When the (010) facet of BaSrGe2 (Pmc2_1, no. 26) (6.3-Å-thick slab) is calculated with PBEsol, the specific surface energy is 0.63 J m-2. When the (101) surface of VMo4GeSi2 (I4/mcm) (6.5 Å film) is calculated with r2SCAN, the specific surface energy is 2.24 J m-2. When the (11-20) surface of Cr2GaC (R3m) (8.5 Å film) is calculated with PBEsol, the specific surface energy is 2.65 J m-2. We ran HSE06 on the (010) surface of Ga3NAsSb (Imm2) (9.8 Å film) (remark: doubtful: it includes the strain energy of another functional's geometry) and found that its specific surface energy is 0.25 J m-2. We ran PET-OMAD-S (machine-learned potential) on the (11-20) surface of CaMgAu2 (R-3m) (9.3 Å film) and found that its specific surface energy is 0.83 J m-2. We ran MACE-MPA-0 (machine-learned potential) on the (001) facet of Au3Ga2Al (Pmmn, no. 59) (5.2-Å-thick slab) and found that its specific surface energy is 0.46 J m-2. We ran LDA on the (100) facet of Mg2CdS2Se (Cmc2_1, no. 36) (18.5-Å-thick slab) (remark: doubtful: it includes the strain energy of another functional's geometry) and found that its specific surface energy is 0.66 J m-2. When the (110) facet of Pd5Cu4 (I4/mmm, no. 139) (5.7-Å-thick slab) is calculated with r2SCAN, the specific surface energy is 1.67 J m-2. We ran HSE06 on the (101) surface of AgPbSeF (P4/nmm) (11.2 Å film) and found that its specific surface energy is 0.39 J m-2. We ran PET-MAD-S 1.6 (machine-learned potential) on the (010) surface of TaW3Mo4 (Immm) (11.2 Å film) and found that its specific surface energy is 3.15 J m-2. We ran PET-OMAD-S (machine-learned potential) on the (110) surface of YAuAgAl (F-43m) (9.5 Å film) and found that its specific surface energy is 0.96 J m-2. We ran r2SCAN+D3(BJ)-ATM on the (100) facet of NaAlSe2 (I4/mcm, no. 140) (15.1-Å-thick slab) and found that its specific surface energy is 0.29 J m-2. When the (010) facet of Ti2Ru (Cmcm, no. 63) (13.2-Å-thick slab) is calculated with r2SCAN+SOC (remark: doubtful: it includes the strain energy of another functional's geometry), the specific surface energy is 2.56 J m-2. When the (100) facet of AgHg2AlSe4 (I-42m, no. 121) (6.0-Å-thick slab) is calculated with PET-OMat-S (machine-learned potential), the specific surface energy is 0.24 J m-2. When the (010) surface of GaAlAsSb (Pmm2) (14.6 Å film) is calculated with HISS (remark: doubtful: it includes the strain energy of another functional's geometry), the specific surface energy is 0.69 J m-2. When the (10-10) facet of Co2AlSi2 (P-3m1, no. 164) (6.7-Å-thick slab) is calculated with HSE06 (remark: doubtful: it includes the strain energy of another functional's geometry), the specific surface energy is 2.49 J m-2. We ran r2SCAN on the (110) facet of AuAgIn (I4mm, no. 107) (7.6-Å-thick slab) and found that its specific surface energy is 0.52 J m-2. We ran LDA (VWN) on the (110) surface of Sc3Si (Pnma) (8.2 Å film) (remark: doubtful: it includes the strain energy of another functional's geometry) and found that its specific surface energy is 1.54 J m-2. We ran PET-MAD-S 1.6 (machine-learned potential) on the (10-11) facet of Ti2Au2C (R-3m, no. 166) (10.5-Å-thick slab) and found that its specific surface energy is 1.75 J m-2. We ran PBEsol on the (10-10) facet of Hf6AlAs2 (P-62m, no. 189) (18.8-Å-thick slab) and found that its specific surface energy is 1.93 J m-2. We ran HSE06 on the (110) facet of Y2ZnAl (P4/mmm, no. 123) (7.5-Å-thick slab) (remark: doubtful: it includes the strain energy of another functional's geometry) and found that its specific surface energy is 1.18 J m-2. We ran HSE06 on the (001) facet of θ-CuGa2 (5.8-Å-thick slab) (remark: doubtful: it includes the strain energy of another functional's geometry) and found that its specific surface energy is 0.97 J m-2. When the (11-20) facet of Y3PtZn2 (P-3m1, no. 164) (9.8-Å-thick slab) is calculated with PBEsol, the specific surface energy is 1.14 J m-2. When the (010) facet of NbCuSn (Pnma, no. 62) (7.8-Å-thick slab) is calculated with r2SCAN, the specific surface energy is 1.71 J m-2.